Computed values

Within r²SCAN, Ti guest atoms at the symmetric (11-23)[1-100] tilt boundary of hcp Ru (substituted for Ru, areal solute concentration 1.21 atoms/nm²) is found to have a smallest distance between an titanium atom and any ruthenium atom of 2.66 Å, a Bader partial charge on the Ti solute of 1.47 e and an additional expansion perpendicular to the boundary plane vs. the clean boundary of 0.01 Å.
Ti substituting for Ru at the Σ3 (112)[1-10] symmetric tilt grain boundary in CsCl-type RuAl (4.59 solute atoms per nm²) was studied in r²SCAN (remark: the solute changed the boundary's structure), where its smallest distance between an titanium atom and any ruthenium atom equals 2.43 Å, its smallest distance between an titanium atom and any aluminum atom equals 2.59 Å, its Bader partial charge on the Ti solute equals 1.27 e and its additional expansion perpendicular to the boundary plane vs. the clean boundary equals 0.07 Å.